Computed values

Compound & Case & Functional & Remark & Wave number (harmonic) [cm^-1] & Harmonic wavenumber after deuteration (H → D) [cm^-1] \\
\hline
α-cristobalite SiO2(101) with 4.9 single silanols per nm² & band of the torsion of OH bonded to Sn (one mode per cell) at the reacting site before the step Sn-O-H* + HfCl4 → Sn-O-HfCl3* + HCl (earlier: SnCl4 binds at O-H and loses Cl as HCl, then H2O replaces the grafted group's Cl with OH, releasing HCl (three times)), 1.6 nm² cell & r²SCAN+rVV10 & such values missed their lab check in r2SCAN+rVV10; less sure, as it couples to atoms that were held & 422 & 308 \\